First-principles data

| formula | method | remark | result |
|---|---|---|---|
| YB4 (100) on a SrMg2Sb2 (0001) substrate | r²SCAN+rVV10 | this method failed a lab check: work of separation | work of separation 1.61 J/m² |
| t-ZrO2 (101) on an ε-GaSe (0001) substrate | r²SCAN+rVV10 | - | work of separation 0.49 J/m²; shortest distance across 3.08 Å; interface dipole 0.61 eV |
| Fm-3m Cu(110) on I4/mmm Pt2Si(101) | r²SCAN+rVV10 | - | work of separation 3.38 J/m²; shortest distance across 2.36 Å; contact potential -0.59 eV |
| Co2AlSi2 (11-20) on an Ag2MoO4 (110) substrate | r²SCAN+rVV10 | this method failed a lab check: work of separation | work of separation 1.99 J/m² |